Simulation summary

InAl3Sb4 (space group Pmm2), -0.8% uniaxial strain along [100] | DFT-PBEsol | energy relative to the unstrained cell 0.443 meV/atom | uniaxial stress, positive in tension -0.586 GPa